First-principles data

Task: estimate the r2SCAN on r2SCAN+rVV10 geometries result for a free-standing (100) slab of tetragonal (P42/nmc) Hf0.5Zr0.5O2 with 8 cation layers (Miller indices w.r.t. a = 3.6, b = 3.6, c = 5.2 Å, alternating Hf/Zr planes, 1×(3O→2N) per face, 37 Å² cell) (remark: not checked against measurements).
Answer: E(parent bulk) − E(monoclinic P21/c bulk) 113.7 meV per cation

Task: estimate the PBEsol on r2SCAN+rVV10 geometries result for a freestanding nanosheet of polar Pmn2_1-phase HfO2 with (011) faces and 5 cation layers (indexed on a 3.4 × 5.1 × 3.8 Å cell, 1 HF adsorbed on each face per 43 Å² cell, faces labelled by the as-cut polarization) (remark: not checked against measurements).
Answer: E(parent bulk) − E(monoclinic P21/c bulk) 115.1 meV per cation